Computed values

formula, system, functional, remark, segregation energy from the same sort of site in bulk CoSi2 (negative if bound) (most stable site) [eV]
Cu substituting for Si at the Σ9 (221)[1-10] symmetric tilt grain boundary in fluorite CoSi2, 0.79 solute atoms per nm², RPBE, not checked against measurements, -0.53